With ωB97M-V//ωB97X-D3(BJ), we obtain for gaseous Zr(MeCp)Me (name: methyl(methylcyclopentadienyl)zirconium) a multiplicity of the most stable spin state of 3.